DFT results

Calculations on orthorhombic In$_{20}$YLa$_{11}$O$_{48}$ [F222, orthorhombic] with HSE06 yield an atomic volume of 14.8 Å³/atom.

Calculations on orthorhombic Sc$_4$As$_3$Se [Cmmm, orthorhombic] with GGA-PBEsol yield an atomic volume of 19.8 Å³/atom.

With r2SCAN+rVV10, we obtain for michenerite (PdBiTe) an atomic volume of 24.9 Å³/atom.

Calculations on O6Pb2SbTm [#15] with r²SCAN yield an atomic volume of 14.1 Å³/atom.